DFT results

bare TiN(100) slab, reaction [C2H5S]* + Ru(tmm)(CO)3 → [C2H5S]Ru(tmm)(CO)2* + CO (Ru(tmm)(CO)3 = tricarbonyl(trimethylenemethane)ruthenium) at a full inhibitor layer of diethyl sulfide (bound by Et2S → C2H5S* + C2H5*; 2.2 per nm²), 1.78 nm² supercell by rev-vdW-DF2//r2SCAN+rVV10 (remark: not checked against measurements; a higher saddle may lie on the way; an unconfirmed saddle; its electronic state is in doubt) → barrier height measured from the adsorbed state 1.80 eV
amorphous SiO₂ with 4.1 OH per 100 Å² of surface, reaction O-[C3H9Si]* + ZrCp(NMe2)3 → O-Zr(C5H5)(NMe2)2* + [C3H9Si]NMe2 (ZrCp(NMe2)3 = (cyclopentadienyl)tris(dimethylamido)zirconium) at a full inhibitor layer of (dimethylamino)trimethylsilane (bound by SiMe3(NMe2) + H* → SiC3H9* + C2H7N; 2.8 per nm²), less one molecule per cell,, surface cell area 1.45 nm², p = 10 Pa by transition-state theory on rev-vdW-DF2//r2SCAN+rVV10 (remark: not checked against measurements; a higher saddle may lie on the way; a spectator ligand has slipped on or left its metal; from a constrained structure, not a true saddle; one patch of a glass that a learned potential made; the slab has a lower form; with estimated vibrations) → log10 of the net turnover frequency in s⁻¹ at 150 °C, neglecting competing reactions -30.5, log10 of the net turnover frequency in s⁻¹ at 250 °C, neglecting competing reactions -25.3, log10 of the net turnover frequency in s⁻¹ at 350 °C, neglecting competing reactions -21.8
amorphous HfO₂ with 6.7 OH per 100 Å² of surface, reaction O-H* + HfCl4 → O-HfCl3* + HCl at a full inhibitor layer of 1-hexyne (bound by BuCCH + OH* → C6H9* + H2O; 5.0 per nm²), less one molecule per cell,, surface cell area 1.19 nm², p = 10 Pa by transition-state theory on HSE06-D3(BJ)//r2SCAN+rVV10 (remark: not checked against measurements; from a constrained structure, not a true saddle; one patch of a glass that a learned potential made; the true top may be higher; with estimated vibrations) → Arrhenius activation energy for reaction from the adsorbed state (250 °C) 0.09 eV, log10 k_fwd (k_fwd in s⁻¹, adsorbed reactant) at 250 °C 10.5, base-10 logarithm of the reactive sticking coefficient, 250 °C -0.5
bare Ru(10-10), reaction Ru(EtCp)2 → C14H17Ru* + H* (by C-H scission; Ru(EtCp)2 = bis(ethylcyclopentadienyl)ruthenium), 0.92 nm² cell, gas at 10 Pa by transition-state theory on rev-vdW-DF2//r2SCAN+rVV10 (remark: this method missed its lab check on sticking probabilities; crowded by its periodic images; its electronic state is in doubt; r2SCAN+rVV10's magnetism here may be an artefact) → log10(k_−1/s⁻¹) for the reverse step at 250 °C 6.8, base-10 logarithm of the reactive sticking coefficient, 250 °C 0.0